Computed values

| crystal | space group | case | functional | result | measured |
|---|---|---|---|---|---|
| arsenopyrite-type FeSSb | - | - | HSE06 hybrid DFT | calculated lowest direct bandgap 1.67 eV; calculated fundamental gap including spin–orbit effects 1.29 eV | - |
| zinc-blende boron monophosphide | - | - | r2SCAN meta-GGA | shear modulus 174 GPa; modulus of elasticity in tension 388 GPa | shear modulus 136 GPa, Young's modulus 324 GPa |
| MgSO4 | Pnma | (110) surface | r2SCAN+rVV10 | surface energy per unit area 0.81 J/m^2 | - |
| GaGd₃O₆ | Cmc2₁, orthorhombic | - | r2SCAN meta-GGA | heat of formation -3.35 eV atom⁻¹ | - |
| petedunnite (CaO₆Si₂Zn) | - | - | DD-RSH-CAM with spin-orbit coupling | calculated Eg 8.31 eV | - |
| AlCo₃Mn₂ | Cmmm, orthorhombic | (131) facet | r2SCAN meta-GGA | E_vac − EF 4.62 eV | - |
| Eu₃GeO | Imma, orthorhombic | - | r2SCAN meta-GGA | largest site-resolved magnetic moment 6.67 μB; Js 2.06 T; magnitude of the spin polarization at the Fermi level 100 %; energetic preference for ferromagnetism over the lowest-lying alternative ordering 22 meV per magnetic atom | - |
| Cu₈Rh | I4/mmm, tetragonal | (110) facet | DFT (PBEsol) | surface energy per unit area 1.85 J/m^2 | - |